Within DFT (r2SCAN), wz-Al0.67Sc0.33N with Si and compensating vacancies on 6.25% and 2.08% of the cation lattice sites, respectively (zero stress, one Al28Sc16Si3N48 SQS supercell, coherent switching path through the planar layered-hexagonal structure) (remark: the same calculation in r2SCAN+rVV10 missed its lab check; real films switch at far lower fields) is found to have an E_c (intrinsic, max. path slope, forward) of 15.4 MV/cm and an intrinsic coercive field from max. dE/dP along the path, backward switching of 18.3 MV/cm. an associated pair of B-on-Al and Sc-on-Al defects in wurtzite AlN, located at the 180° domain wall with wall plane (10-10) (IDB*, zigzag orientation, q = 0, defect components at r_1 = (0.333, 0.667, 0) and r_2 = (-0.333, 0.333, -0.5) (non-polar parent cell), wall cross-section 93 Å² per defect) was studied in r2SCAN+rVV10, where its d_min(Sc) in the preferred domain equals 2.03 angstrom and its net atomic charge of Sc from Bader analysis, preferred domain equals 1.88 e. Within r2SCAN with semicore states, a Ga atom (bonded to 5 O at 1.83 to 2.21 Å) in a-InGaZnO4 model prepared by cooling at 3 K/ps (undefected host, quenched structure no. 1) (remark: such values missed their lab check; a learned potential made the glass) is found to have a nuclear quadrupole coupling constant C_Q of ⁷¹Ga of -14.4 MHz. a short-circuited Ir(110)/Hf0.5Zr0.5O2(001)/Ir(110) capacitor with a polar Pca2_1 film (8 cation planes thick, ordered alloy, fcc Ir strained to fit the film, abrupt single-domain model, polarization counted from cubic fluorite, polarized from bottom to top, with one O moved from the film's outermost layer into the electrode at the top interface, one per 79 Å², neutral cell, planes counted from the interface that the polarization points away from) was studied in r2SCAN+rVV10 (remark: not checked against measurements; an electrode reconstructed; the defect is spread over several sites), where its band shift ΔE in cation layer 7 (defective minus pristine, Fermi levels aligned) equals -0.09 eV and its band shift ΔE in cation layer 8 (defective minus pristine, Fermi levels aligned) equals -0.05 eV. the aqueous conversion of [Ti(C6H5O7)(OH)(H2O)2] (distorted octahedral, singlet, ligand bound by 1 alcohol O and 2 carboxyl O, protonated at carboxyl O) to [Ti(C6H6O7)(OH)2(H2O)] (octahedral, singlet, ligand bound by 1 alcohol O and 2 carboxyl O, protonated at carboxyl O ×2) (balanced by liquid water; ligand, in any protonation state: citrate) was studied in ωB97M-V/SMD//B3LYP-D4 with no outer waters (remark: not checked against measurements), where its ΔG° at 25 °C equals 9.0 kJ mol⁻¹. A free-standing [100] NW (diameter 0.43 nm) of CuAl2 (#140) (6 atoms/cell, cell formula Al4Cu2, 300 K, I ∥ wire axis) was studied in PBEsol on rescaled r2SCAN geometries (remark: not checked against measurements; partly reconstructed from the ideal cut), where its G_ball (ΔE_F = -0.2 eV) equals 3.83 G₀, its G_ball (ΔE_F = -0.1 eV) equals 2.97 G₀, its G_ball (ΔE_F = +0.1 eV) equals 2.00 G₀ and its G_ball (ΔE_F = +0.2 eV) equals 2.00 G₀. Within scalar-relativistic r2SCAN, an isolated pair of neutral Cu and Mo atoms (lowest electronic state found, spin-unrestricted) is found to have a net number of unpaired electrons at 0.3 Å of 3, a net number of unpaired electrons at 0.35 Å of 3, a net number of unpaired electrons at 0.4 Å of 3, a net number of unpaired electrons at 0.45 Å of 3, a net number of unpaired electrons at 0.5 Å of 3 and a net number of unpaired electrons at 0.6 Å of 3. A cobalt interstitial in cubic diamond (C) was studied in DFT (r2SCAN) (remark: a lower state may be missing), where its no. of unpaired e⁻ (charge +1) equals 2, its no. of unpaired e⁻ (charge 0) equals 1, its no. of unpaired e⁻ (charge -1) equals 0.0, its m_loc(Co), q = +1, PAW-sphere projection equals 1.17 μB and its m_loc(Co), q = 0, PAW-sphere projection equals 0.56 μB.